Calculated properties

Crystal; Symmetry; Functional; Result
Cs₂NaMn(CN)₆; #14; DFT (r2SCAN); "elastic tensor component C44 6.6 GPa; elastic tensor component C55 5.3 GPa; elastic tensor component C66 12.5 GPa; elastic tensor component C15 -0.2 GPa; elastic tensor component C25 -0.5 GPa; elastic tensor component C35 0.2 GPa"
HfRhAu; #129; DFT (r2SCAN); "ε_2 at 3 eV excluding the intraband (Drude) term 18; ε_2 at 5 eV excluding the intraband (Drude) term 12"
Mg2Pd3Sn; P-3m1; DFT (r2SCAN); bulk modulus 119 GPa
CaB₄Se₇; #31; DFT (r2SCAN); "EFG V_zz (Ca) -1.29 ×10²¹ V/m²; η_Q(Ca) 0.66; unsigned quadrupole coupling constant (QCC) of Ca 1.27 MHz; position of the highest-frequency peak in the calcium NQR spectrum 0.260 MHz"
K₂CeMgSe₄; #10; r2SCAN+rVV10; "hole eff. mass (7° from a) 1.2 m_0; hole eff. mass (b direction) 3.9 m_0; valence-band hole effective mass at an angle of 7° to the reciprocal axis c* 4.9 m_0"
C₈H₁₀Br₂Cl₄N₆O₂Pd; #2; r2SCAN+rVV10; "elastic tensor component C45 0.3 GPa; elastic tensor component C46 -0.4 GPa; elastic tensor component C56 1.8 GPa"
TiVFe; Cmcm; DFT (r2SCAN); "occupation n_3d per Ti atom 3.0; centroid of the occupied Ti 3d PDOS (E_F = 0) -1.71 eV; occupation n_3d per V atom 3.9; centroid of the occupied V 3d PDOS (E_F = 0) -1.69 eV; occupation n_3d per Fe atom 6.9; centroid of the occupied Fe 3d PDOS (E_F = 0) -2.14 eV"
Zr2Ni3CuAl2; P3m1; DFT (r2SCAN); "EFG V_zz (Cu) -1.57 ×10²¹ V/m²; η_Q(Cu) 0.00; unsigned quadrupole coupling constant (QCC) of Cu 8.37 MHz; position of the highest-frequency peak in the copper NQR spectrum 4.19 MHz"
ZrAs₂Te; #6; r2SCAN+rVV10; "occupation n_5s per Te atom 1.8; centre of gravity of the occupied Te 5s states with respect to the top of the valence band -10.96 eV; occupation n_5p per Te atom 4.4; centre of gravity of the occupied Te 5p states with respect to the top of the valence band -2.50 eV"
V₁₂Al₃Sn; #47; DFT (r2SCAN); "occupation n_5p per Sn atom 3.2; centroid of the occupied Sn 5p PDOS (E_F = 0) -3.43 eV"
La₄AlGe; #216; DFT (r2SCAN); ΔH_f -0.45 eV atom⁻¹
La₅Rh₃; #2; DFT (r2SCAN); ρ × λ (worst axis) 41.4 ×10⁻¹⁶ Ω m²
MgBeSi2P4; I-4; DFT (r2SCAN); "average Bader volume of Mg 6.3 Å^3; average Bader volume of Be 2.5 Å^3; average Bader volume of Si 9.0 Å^3; average Bader volume of P 30.8 Å^3"
Sc4Rh7Sb6; Im-3m; DFT (r2SCAN); "Re ε_r at 633 nm wavelength 0.16; absorptive part ε_2 of the complex permittivity for 633 nm light 19"
Sr2ZnAl2; C2/m; DFT (r2SCAN); "occupation n_3d per Zn atom 10; centroid of the occupied Zn 3d PDOS (E_F = 0) -7.24 eV; occupation n_3p per Al atom 3.1; centroid of the occupied Al 3p PDOS (E_F = 0) -1.61 eV"
SrAg₂InS₄; #121; DFT (r2SCAN); average volume per atom 23.0 Å³/atom